* interstitial Co in amorphous Y2O3, +3 charge state, Fermi level at the middle of the gap, averaged over supercells using the most stable site in each: HSE06 on r2SCAN geometries (remark: not checked against measurements; a learned potential made the glass; the glass settled further in some cells) solution energy referenced to the isolated Co atom -2.41 eV